Simulation summary

DFT-PBE run on In3AlO6 in Cm, no. 8 (remark: doubtful) finished: directional harmonic mean hole mass ⟨1/mh*⟩⁻¹ = 2.027 m_e
DFT-PBE run on Sc7InN8 in P2/m, no. 10, (001)-plane biaxial strain: -1.5% finished: directional harmonic mean hole mass ⟨1/mh*⟩⁻¹ = 0.422 m_e, energy relative to the unstrained structure = 7.999 meV atom⁻¹, ⟨σ∥⟩ (tension positive) = -7.216 GPa
DFT-r2SCAN run on LiBiWO6 in Imma, no. 74 finished: directional harmonic mean hole mass ⟨1/mh*⟩⁻¹ = 4.101 m_e
DFT-PBEsol run on MgCdZn4O6 in P2/m, +1.6% biaxial strain in the (001) plane, other dimensions held (remark: doubtful) finished: directional harmonic mean hole mass ⟨1/mh*⟩⁻¹ = 0.726 m_e